Simulation summary

1. hexagonal Sc2AsTe [No. 194], biaxially strained by -1% in the (0001) plane: DFT-LDA density of states within about 0.2 eV of the Fermi energy 0.503 states/eV per atom, energy difference ΔE with respect to the unstrained lattice 1.949 meV atom⁻¹, mean in-plane normal stress in the tension-positive convention -1.424 GPa